First-principles data

Q: What does r2SCAN+rVV10 with HSE06 band edges give for the rhombohedral AlF3 (10-14)/cubic Tl2PtCl6 (110) heterointerface?
A: The valence band offset of AlF$_{3}$ with respect to Tl$_{2}$PtCl$_{6}$ is -4.79 eV and the conduction band offset of AlF$_{3}$ with respect to Tl$_{2}$PtCl$_{6}$ is 3.40 eV.

Q: What does r2SCAN+rVV10 with HSE06 band edges give for cubic AgCl(100) on cubic Ge(100), lattice match 4?
A: The valence band offset of AgCl with respect to Ge is -1.43 eV and the conduction band offset of AgCl with respect to Ge is 0.254 eV.

Task: estimate the r2SCAN+rVV10 with HSE06 band edges result for cubic CdTe(110) on tetragonal Y$_{2}$Ge$_{2}$O$_{7}$(101), lattice match 2.
Answer: valence band offset of CdTe with respect to Y$_{2}$Ge$_{2}$O$_{7}$ 2.87 eV and conduction band offset of CdTe with respect to Y$_{2}$Ge$_{2}$O$_{7}$ -1.67 eV

Task: estimate the r2SCAN+rVV10 with HSE06 band edges result for R-3 ZnSnF6(11-20) on Amm2 BaTiO3(100).
Answer: valence band offset of ZnSnF$_{6}$ with respect to BaTiO$_{3}$ -2.74 eV and conduction band offset of ZnSnF$_{6}$ with respect to BaTiO$_{3}$ 0.0737 eV